Crystal & Symmetry & System & Theory & Remark & Result \\
\hline
D022 Ni3Ta & No. 139 & -3.6% (001) biaxial strain & LDA & - & lowest optical-branch frequency at the BZ center (negative for an imaginary mode) 158.6 cm⁻¹ \\
TiWSi & P4/nmm & - & r²SCAN & - & lowest optical-branch frequency at the BZ center (negative for an imaginary mode) 134.5 cm⁻¹ \\
Rh5Ti & No. 65 & under an applied pressure of 15 GPa & PET-MAD-S 1.6 (machine-learned potential) & - & lowest optical-branch frequency at the BZ center (negative for an imaginary mode) 151.7 cm⁻¹ \\
ordered WS1.25Se0.75 & No. 156 & under an applied pressure of 1 GPa & CHGNet 0.3.0+D3(BJ) (machine-learned potential) & - & lowest optical-branch frequency at the BZ center (negative for an imaginary mode) 12.34 cm⁻¹ \\
ordered InP0.75As0.25 & No. 156 & uniaxially strained by +2.4% along [0001] & PET-MAD-S 1.6 (machine-learned potential) & - & lowest optical-branch frequency at the BZ center (negative for an imaginary mode) 42.66 cm⁻¹ \\
MgAg2SiO4 & No. 121 & - & r²SCAN & - & lowest optical-branch frequency at the BZ center (negative for an imaginary mode) 34.69 cm⁻¹ \\
ZnPd3Mg2 & No. 123 & - & SevenNet-0 (machine-learned potential) & doubtful: it relaxed to a cell whose proportions differ from the given one's by over 8% & lowest optical-branch frequency at the BZ center (negative for an imaginary mode) 74.63 cm⁻¹ \\
Ga3PAsSb & No. 20 & - & PET-OMAD-S (machine-learned potential) & - & lowest optical-branch frequency at the BZ center (negative for an imaginary mode) 62.44 cm⁻¹; lattice thermal conductivity (κxx + κyy + κzz)/3 at 300 K 16.69 W/m-K; lattice thermal conductivity (κxx + κyy + κzz)/3 at 300 K with one isotope per element 16.98 W/m-K \\
Al4CuSi & No. 166 & - & PBEsol & - & lowest optical-branch frequency at the BZ center (negative for an imaginary mode) 100.6 cm⁻¹; phonon contribution to the basal-plane electrical resistivity at 300 K 10.59 micro-ohm cm; phonon-limited electrical resistivity ρc at 300 K 22.06 micro-ohm cm; e-ph coupling constant 0.477; electronic MFP λe (T = 300 K) 9.548 nm \\
Ga5InAs6 & No. 146 & - & r²SCAN & - & lowest optical-branch frequency at the BZ center (negative for an imaginary mode) 55.89 cm⁻¹ \\
HgLaS2 & No. 51 & - & r²SCAN & - & lowest optical-branch frequency at the BZ center (negative for an imaginary mode) -207.1 cm⁻¹ \\
MgSnSSe & No. 115 & - & r²SCAN & - & lowest optical-branch frequency at the BZ center (negative for an imaginary mode) -77.06 cm⁻¹ \\
Lu2C3N6 & R-3c & -0.8% uniaxial strain along [1-100] & PBEsol & - & lowest optical-branch frequency at the BZ center (negative for an imaginary mode) 52.49 cm⁻¹; orientationally averaged electronic relative permittivity εr,∞ 3.959; directionally averaged long-wavelength refractive index 1.990 \\
ordered GaP0.5As0.375Sb0.125 & No. 156 & - & GFN1-xTB (tight binding) & - & lowest optical-branch frequency at the BZ center (negative for an imaginary mode) 24.32 cm⁻¹ \\
ordered Hf0.75Zr0.25N & No. 123 & - & HSE06 & - & lowest optical-branch frequency at the BZ center (negative for an imaginary mode) 110.8 cm⁻¹ \\
ordered Ba0.5Sr0.5SnN2 & No. 82 & uniaxially strained by -1% along [110] & PBEsol & - & lowest optical-branch frequency at the BZ center (negative for an imaginary mode) 105.8 cm⁻¹ \\
HfZr3CN3 & Pm-3m & - & LDA & - & lowest optical-branch frequency at the BZ center (negative for an imaginary mode) 172.1 cm⁻¹ \\
PdSnSb & F-43m & - & N12 & - & lowest optical-branch frequency at the BZ center (negative for an imaginary mode) 117.2 cm⁻¹ \\
ordered Mg0.5Cd0.5S0.25Te0.75 & No. 8 & -3.6% (001) biaxial strain & PBEsol & - & lowest optical-branch frequency at the BZ center (negative for an imaginary mode) 25.53 cm⁻¹ \\
Li5Cu & P4/mmm & on the lattice of Ag5Cu & r²SCAN & - & lowest optical-branch frequency at the BZ center (negative for an imaginary mode) 83.79 cm⁻¹ \\
AlB2-type HfB2 & P6/mmm & -3% uniaxial strain along [11-20] & r²SCAN & - & lowest optical-branch frequency at the BZ center (negative for an imaginary mode) 439.4 cm⁻¹ \\
InMn & No. 191 & uniaxially strained by -1% along [11-20] & r²SCAN & - & lowest optical-branch frequency at the BZ center (negative for an imaginary mode) 52.57 cm⁻¹ \\
ZnPt2Y & No. 123 & - & r²SCAN & - & lowest optical-branch frequency at the BZ center (negative for an imaginary mode) 28.50 cm⁻¹ \\
Cu4SnSb10 & R3m & - & PBEsol & - & lowest optical-branch frequency at the BZ center (negative for an imaginary mode) 20.98 cm⁻¹ \\
ZnO2 & Pa-3 & +3% biaxial strain in the (001) plane & PBEsol & - & lowest optical-branch frequency at the BZ center (negative for an imaginary mode) 116.8 cm⁻¹ \\
Ca3MgO & Pm-3m & - & PBEsol & - & lowest optical-branch frequency at the BZ center (negative for an imaginary mode) 154.7 cm⁻¹; e-ph coupling constant 0.218; electronic MFP λe (T = 300 K) 8.632 nm \\
Rh2Pt & Immm & - & r²SCAN & - & lowest optical-branch frequency at the BZ center (negative for an imaginary mode) 125.9 cm⁻¹; e-ph coupling constant 0.464; electronic MFP λe (T = 300 K) 5.741 nm \\
LiAg5 & No. 47 & cell parameters taken from Ag5Cu & MACE-MPA-0 (machine-learned potential) & - & lowest optical-branch frequency at the BZ center (negative for an imaginary mode) 41.81 cm⁻¹ \\
Co3Ir5 & No. 123 & - & HSE06 & - & lowest optical-branch frequency at the BZ center (negative for an imaginary mode) 52.69 cm⁻¹ \\
ZnCaSi & No. 194 & - & HISS & - & lowest optical-branch frequency at the BZ center (negative for an imaginary mode) 97.56 cm⁻¹ \\
NaIrTe2 & R3m & - & PET-MAD-S 1.6 (machine-learned potential) & - & lowest optical-branch frequency at the BZ center (negative for an imaginary mode) 88.12 cm⁻¹ \\
PtRuZrSc & No. 216 & +2% biaxial strain in (001), no Poisson relaxation & r²SCAN & - & lowest optical-branch frequency at the BZ center (negative for an imaginary mode) 95.37 cm⁻¹ \\